DFT results

Calculations on NaLi2TaO4 in C2/m with r²SCAN (remark: doubtful: the cell and its end members may not have kept one structure) yield an energy relative to the composition-weighted average of Li₃TaO₄ and Na₃TaO₄ in their C2/m forms of 28.59 meV atom⁻¹.